Simulation summary

Formula; Space group; Method; Remark; Result
ordered NaGa0.5Al0.5O2; I-4; HSE06 hybrid DFT; -; theoretical band gap 5.3 eV
Ti2Ni2CuAl5; P4/mbm; r2SCAN meta-GGA; -; "free-carrier plasma frequency 2.67 eV; Fermi-surface rms average of v_F 3.47 ×10⁵ m/s; interconnect figure of merit ρλ 25.3 ×10⁻¹⁶ Ω m²; ω_p,min 2.62 eV; maximum plasma frequency 2.76 eV; ρλ along the most favorable axis 24.6 ×10⁻¹⁶ Ω m²"
La3OsO7; Cmcm; r2SCAN meta-GGA; -; "shear modulus 66.1 GPa; Young modulus 169 GPa; lateral contraction ratio ν 0.28; density ρ 7.43 g/cm^3; hydrostatic bulk modulus 121 GPa; universal anisotropy 0.45"
Ba2ZnIn7; P-4m2; r2SCAN meta-GGA; -; "absorption cross section per particle volume (C_abs/V) for a small sphere immersed in water, 400 to 700 nm 12 μm²/μm³; absorption cross section per particle volume (C_abs/V) for a small sphere immersed in water, 700 to 1350 nm 5.1 μm²/μm³"
Cu4Ge4Sc2Y; Immm; r2SCAN meta-GGA; -; "stiffness matrix element C11 214 GPa; stiffness matrix element C12 76.8 GPa; stiffness matrix element C13 53.6 GPa; stiffness matrix element C22 201 GPa; stiffness matrix element C23 65.5 GPa; stiffness matrix element C33 224 GPa"
C15H13Br4NO4; P-1; r2SCAN+rVV10; -; "occupation n_2p per C atom 2.6; normalized first moment of the occupied C 2p projected density of states about the VBM -5.36 eV; occupation n_1s per H atom 0.7; normalized first moment of the occupied H 1s projected density of states about the VBM -5.31 eV; occupation n_2p per O atom 4.4; normalized first moment of the occupied O 2p projected density of states about the VBM -4.11 eV"
K2CdHfTe4; P2/m; r2SCAN+rVV10; -; volume 33 Å3/atom
Ag2FO4S; C2; r2SCAN+rVV10; metallic, and in good metals electrons carry most of the heat; "B/G 2.85; P-wave velocity V_P 4.21 km s⁻¹; v_t 2.06 km s⁻¹; Debye sound velocity v_D 2.31 km s⁻¹; Θ_D 297 K; glass limit of κ_lat 0.86 W/(m K)"
O8Ra2V3Y; Cmmm; r2SCAN+U; -; volume 13 Å3/atom
AsCuKRb; P2_1/m; r2SCAN+SOC; -; "energy separation of the spin-split valence bands 0.00 meV; valence-band spin-splitting strength α_v 0.00 eV Å; conduction band spin-splitting energy 0.00 meV; linear spin-splitting coefficient of the conduction band 0.00 eV Å"
Sr3Te2S; P-3m1; r2SCAN+SOC; -; "energy separation of the spin-split valence bands 0.00 meV; valence-band spin-splitting strength α_v 0.00 eV Å; conduction band spin-splitting energy 0.00 meV; linear spin-splitting coefficient of the conduction band 0.00 eV Å"
Nb2Ir2GaBi; I-42d; r2SCAN meta-GGA; -; "shear modulus 68.6 GPa; Young modulus 182 GPa; lateral contraction ratio ν 0.33; density ρ 12 g/cm^3; hydrostatic bulk modulus 177 GPa; universal anisotropy 0.06"
Ba2Pd2Ga; R-3m; r2SCAN+rVV10; -; "reflectance dip wavelength 580 nm; dip reflectance 38 %"
H2IRb; Pmmn; r2SCAN+rVV10; -; splitting of the top two valence bands 0.00 eV
AlGeTa6; Pm-3; r2SCAN meta-GGA; -; "reflectance (λ = 450 nm) 55 %; reflectance (λ = 550 nm) 57 %; reflectance (λ = 633 nm) 56 %; reflectance (λ = 650 nm) 56 %"
K3PmCl6; P21/c; r2SCAN+rVV10; 4f levels left out; "hull distance 41 meV/atom; density ρ 2.56 g/cm^3"